At the r2SCAN level, a GaHf2(112) slab (I4/mcm) shows a work function Φ of 3.65 eV. According to r2SCAN, the (100) surface of Ni2PdP (I-4) (no spin) has a work function Φ of 4.77 eV. According to r2SCAN, a RhSr2(111) slab (Fm-3m) has a work function Φ of 2.39 eV. At the r2SCAN level, a Zr21S8(001) slab (I4/m) shows a work function Φ of 3.13 eV. According to r2SCAN, a Zn2MoHf3(132) slab (Cmmm) has a work function Φ of 4.27 eV. At the r2SCAN level, an Al3Ru2Mn(110) slab (P4/mmm) shows a work function Φ of 4.70 eV. At the r2SCAN level, a Co3Si(30-31) slab (P63/mmc) shows a work function Φ of 4.62 eV. At the r2SCAN level, the (101) surface of Y2Ir2Ge (C2/c) shows a work function Φ of 3.63 eV. According to r2SCAN, the (010) surface of Mn2Pd3 (Cmcm) has a work function Φ of 4.19 eV. At the r2SCAN level, a Pt2Rh7(2-1-11) slab (P-31m) shows a work function Φ of 5.29 eV. According to r²SCAN+rVV10, an AlB2-type Ga2Ba(11-22) slab has a work function Φ of 3.03 eV. At the r²SCAN+rVV10 level, an Ac3SiTe2(102) slab (Fddd) shows a work function Φ of 2.81 eV. At the r2SCAN level, an orthorhombic PdTi martensite(110) slab shows a work function Φ of 3.98 eV. According to r2SCAN, a Pd2SrGe2(103) slab (I4/mmm) has a work function Φ of 3.63 eV. According to r2SCAN, a ZnFe6(02-27) slab (R-3m) has a work function Φ of 3.77 eV. According to r2SCAN, a Ti5Si2C3 MAX phase(01-18) slab has a work function Φ of 3.44 eV. According to r2SCAN, an Al12Fe7(100) slab (P-1) has a work function Φ of 4.17 eV. According to r2SCAN, a NbSi(110) slab (Pnma) has a work function Φ of 4.10 eV. According to r2SCAN, an orthorhombic Mn2B(012) slab has a work function Φ of 4.44 eV. At the r2SCAN level, an OsNbTa2(110) slab (Fm-3m) shows a work function Φ of 4.55 eV. At the r2SCAN level, a Pb6Zn3Ca2(010) slab (Cmcm) shows a work function Φ of 4.00 eV. According to r2SCAN, an Au8Sr3(114) slab (Immm) has a work function Φ of 3.38 eV. According to PBEsol, a Zr5HfN6(11-20) slab (P63/mcm) has a work function Φ of 3.14 eV. At the r2SCAN level, an Au4Pd4Mg(301) slab (I4/mmm) shows a work function Φ of 4.94 eV. At the r2SCAN level, a Heusler MnNi2Sb(211) slab (Fm-3m) shows a work function Φ of 4.37 eV. At the r2SCAN level, the (010) surface of ErNiGeSi2 (Cmmm) (no spin) shows a work function Φ of 5.16 eV. At the r2SCAN level, a ZnNi3(213) slab (I4/mmm) shows a work function Φ of 4.58 eV. At the r2SCAN level, a GaIrTi6(201) slab (Pm-3) shows a work function Φ of 4.06 eV. At the r2SCAN level, an In5Ag2Ba(103) slab (Immm) shows a work function Φ of 3.81 eV. According to r2SCAN, a Pt3Ta(100) slab (Pmmn) has a work function Φ of 5.08 eV. At the r2SCAN level, the (001) surface of Ba3Nb2O7 (I4/mmm) shows a work function Φ of 1.96 eV. At the r2SCAN level, a TaZrSb(001) slab (I4/mmm) shows a work function Φ of 3.19 eV.